Computed values

α-Al2O3 (1-102) surface without adsorbates, etch step PF3(g) → F (on 1 Al) + PF2 (on 2 Al and 1 O) (PF3 breaking its P-F bond), 1.22 nm² cell by r2SCAN+rVV10 (remark: not checked against measurements; the path starts from an adduct; the saddle covers only a later part of the step; the saddle covers only part of the step) -> reverse barrier height 0.21 eV
(100)-oriented Si0.5Ge0.5 with a 2×1 surface whose dimer atoms each carry one H, etch step H2O2(g) → H2O (near the surface, with no covalent bond to it) + O (on the site's neighbour Ge and a further Ge), with the surface's Ge-Ge parted (the first reaction of H2O2 near the Si-Ge back bond of (*Ge)(*GeH)(*Si)SiH), near the site: one Ge that starts bonded to Si at 2.40, Ge at 2.43, Ge at 2.45 and Ge at 2.45 Å, 1.22 nm² cell by r2SCAN+rVV10 (remark: this method missed its lab check on barriers; a structure isn't fully relaxed; another bond may react more easily; one random arrangement of the alloy) -> reverse barrier height 1.88 eV
β-Si3N4(0001) surface with 6.0 NH2 and 6.0 NH groups per nm², etch step (*N)SiF3 + HF(g) → *NH + SiF4(g) (HF breaking the last Si-N back bond; once the site has reacted with 2 HF; the site also has a dative bond), 1.50 nm² cell by RPBE//r2SCAN+rVV10 (remark: r2SCAN+rVV10 missed its lab check on barriers; a higher saddle may lie on the way; other bonds change too; the by-product is still bonded; the reference surface relaxed to a lower form; the saddle covers only a later part of the step; the saddle covers only part of the step) -> backward barrier from the adsorbed product state 1.58 eV
amorphous SiO2 with 1.4 free OH per nm², ligand transfer O* + TaF5 → O-TaF4* + F*, which hands F to a top Si atom (originally bonded to 4 O), 1.45 nm² cell by rev-vdW-DF2//r2SCAN+rVV10 (remark: not checked against measurements; a higher saddle may lie on the way; a lower path may exist; one patch of a glass that a learned potential made; other bonds change too; the barrier may be largely the molecule's release from another site; the site is in a strained three-membered ring; the surface is metastable, as it has a lower form) -> activation energy of the reverse reaction 1.88 eV